Calculated properties

Pd4Cu3Bi in P4/mmm; DFT (r2SCAN); DOS at E_F with SOC 0.35 per eV per atom
MgNiCu2 in I4/mmm; DFT (r2SCAN); magnitude of the Ni quadrupole coupling constant 9.62 MHz; Ni NQR frequency ν_NQR (highest line) 4.81 MHz; EFG tensor eigenvalue V_zz for Cu 0.76 ×10²¹ V/m²; EFG asymmetry parameter η at the Cu site 0.00; magnitude of the Cu quadrupole coupling constant 4.05 MHz; Cu NQR frequency ν_NQR (highest line) 2.02 MHz
Sc3PtN in Pm-3m; DFT (r2SCAN); volume 16 Å^3/atom
Ti2RhN in R-3m; DFT (r2SCAN); unscreened Drude ħω_p 4.52 eV; lowest of the three principal unscreened plasma energies 3.17 eV; lowest plasmon energy 11.78 eV; plasmonic FOM (−Re ε/Im ε) at 633 nm 0.10; α_s (opaque sample) 38 %; daylight transmittance of a 10 nm film 22 %
Sc6Sn2CO in Fm-3m; DFT (r2SCAN); interband contribution to ε_2 at 0.5 eV 7.8; interband contribution to ε_2 at 0.75 eV 16; interband contribution to ε_2 at 1 eV 27; interband contribution to ε_2 at 1.25 eV 19; interband contribution to ε_2 at 1.5 eV 15; interband contribution to ε_2 at 2 eV 7.1
PuSnOSe2 in P4/nmm; r²SCAN+rVV10; EFG tensor eigenvalue V_zz for O 1.10 ×10²¹ V/m²; EFG asymmetry parameter η at the O site 0.73; magnitude of the O quadrupole coupling constant 0.682 MHz; O NQR frequency ν_NQR (highest line) 0.189 MHz
K2CdZn2Te4 in C2/m; r²SCAN+rVV10; shortest Zn–Te distance 2.61 angstrom; shortest Cd–Te distance 2.96 angstrom; shortest K–Te distance 3.59 angstrom
LiIn5Se8 in P-42m; r²SCAN+rVV10; enthalpy of formation -0.8 eV per atom
MgTe2 in Pnnm; r²SCAN+rVV10; calculated smallest direct gap 1.01 eV; calculated band gap in the presence of spin-orbit coupling 0.99 eV
La4PTeS2 in P2/m; r²SCAN+rVV10; mean Bader charge on lanthanum atoms 1.58 e; mean Bader charge on phosphorus atoms -1.87 e; mean Bader charge on tellurium atoms -1.36 e; mean Bader charge on sulfur atoms -1.55 e
LaCu9Zn3 in C2/m; DFT (r2SCAN); hyperbolic spectral bandwidth Δ(ħω) 0.00 eV; ⟨ε_2^inter⟩ (800–2500 nm) 56
MnNb2S6 in C2/m; r²SCAN+rVV10; stiffness coefficient c44 42.7 GPa; stiffness coefficient c55 15.6 GPa; stiffness coefficient c66 11.7 GPa; stiffness coefficient c15 3.3 GPa; stiffness coefficient c25 2.1 GPa; stiffness coefficient c35 17.5 GPa
LaMg2Sb2 in P-3m1; r²SCAN+rVV10; interband contribution to ε_2 at 3 eV 11; interband contribution to ε_2 at 5 eV 11
Ti2TaZn3 in P4/mmm; DFT (r2SCAN); mean Bader charge on titanium atoms 1.02 e; mean Bader charge on tantalum atoms 0.53 e; mean Bader charge on zinc atoms -0.86 e
Sr3La2Pt4Zn2 in P-3m1; r²SCAN+rVV10; density of electronic states at ε_F 0.46 per eV per atom
NiGa2 in Fm-3m; DFT (r2SCAN); n(Ni 3d) per atom summed over filled states 8.9; E_F-referenced center of mass of the occupied Ni 3d partial DOS -2.17 eV; n(Ga 4s) per atom summed over filled states 1.1; E_F-referenced center of mass of the occupied Ga 4s partial DOS -6.63 eV; n(Ga 4p) per atom summed over filled states 2.1; E_F-referenced center of mass of the occupied Ga 4p partial DOS -3.81 eV
ZrMo2O8 (zirconium(IV) molybdate) in C2/m; r²SCAN+rVV10; bulk modulus B 31 GPa; vs experimental value: bulk modulus = 19.1 GPa (δ)
MgCr4S8 in R3m; hybrid DFT (HSE06); calculated single-spin-channel band gap 2.40 eV
Sr2CrO4Cl in Pbcm; r²SCAN+U; depth of the other spin channel's band edge below the valence band maximum 2.06 eV; width of the fully spin-polarized energy window above the CBM 0.87 eV
Pt5Ge in C2/m; DFT (r2SCAN); bulk modulus B 227 GPa
Ti3Co2Au3 in P-62m; DFT (r2SCAN); shortest Ti–Co distance 2.53 angstrom; shortest Co–Au distance 2.66 angstrom
Rb2LaAtO6 in R-3m; DFT (r2SCAN); Bader volume averaged over Rb sites 26.8 Å^3; Bader volume averaged over La sites 19.6 Å^3; Bader volume averaged over At sites 11.3 Å^3; Bader volume averaged over O sites 17.5 Å^3
Ti5Fe6Al in Immm; DFT (r2SCAN); G 117 GPa; modulus of elasticity in tension 296 GPa; Poisson ratio 0.26; density ρ 6.70 g/cm³; bulk modulus −V(∂P/∂V) 207 GPa; universal anisotropy index (5G_V/G_R + K_V/K_R − 6) 0.24
InGaF4 in C2/c; r²SCAN+rVV10; shortest Ga–F distance 1.85 angstrom; shortest In–F distance 2.47 angstrom